DFT (PBEsol) run on Li2NbVTe4 (P-6m2, no. 187) finished: volume = 21 Å³ per atom
revTPSS run on NbGe7C8 (P3m1, no. 156) finished: volume = 12 Å³ per atom
r2SCAN+D3(BJ) run on LiYI4 (P-1, no. 2) finished: volume = 37 Å³ per atom
PET-MAD-S 1.6 (machine-learned potential) run on Sr4SeTe3 (Cmmm, no. 65) finished: volume = 36 Å³ per atom